According to DFT (r2SCAN), the point defect Ni$_\text{Co}$ (site 2 of 3) in Co$_5$Al$_4$Ge in P4/mmm, #123 (1 in 20) (remark: doubtful: it includes the strain energy of another functional's geometry) has a substitution energy of -0.3 eV. At the hybrid DFT (HSE06) level, Ge on the Sn site in SnHgCu2SSe3 in Cm, No. 8 (site fraction 1/4) shows a substitution energy of 0.2 eV. According to BEEF-vdW, the point defect P$_\text{S}$ (site 2 of 3) in Sc$_6$SeS$_5$ in C2/m, #12 (1 in 20) (remark: doubtful: it includes the strain energy of another functional's geometry) has a substitution energy of 0.5 eV. At the hybrid DFT (HSE06) level, the point defect Cl$_\text{Te}$ (site 3 of 3) in GeBi$_4$STe$_6$ in P$\bar{3}$m1, #164 (1 in 18) (remark: doubtful: it includes the strain energy of another functional's geometry) shows a substitution energy of -0.1 eV. At the hybrid DFT (HSE06) level, the point defect Sb$_\text{Sn}$ (9-fold site) in LaRh$_6$Sn$_4$ in P$\bar{6}$m2, #187 (1 in 12) shows a substitution energy of -0.6 eV. According to hybrid DFT (HSE06), Si substituting for C in Zr3AlC2 MAX phase in P63/mmc (1 in 16) has a substitution energy of 2.8 eV. According to PET-OMat-S (machine-learned potential), the point defect Ti$_\text{Ta}$ in Ta$_2$VRh in P4$_2$/mmc, #131 (1 in 16) has a substitution energy of -0.3 eV. According to DFT (PBEsol), Sn substituting for Pt in L12 Fe3Pt in Pm-3m (1 in 8) has a substitution energy of 0.4 eV.